RPBE run on BaPdPtIn2 in P4/nmm, (112) surface (remark: on (112), C next to Pd, O to Ba and In) finished: dissociation barrier of adsorbed CO₂ (RPBE) = 1.18 eV, dissociative adsorption barrier of gas-phase CO₂ (RPBE) = 0.81 eV, E_TS for CO₂ dissociation in RPBE = 0.81 eV